First-principles data

PBE+rVV10L predicts that a neutral Sn vacancy in SiSn (F-43m) (32-atom cell) has a net magnetic moment of the simulation cell (spin only) of 0.000 μ_B and a largest on-site spin moment of 0.000 μ_B.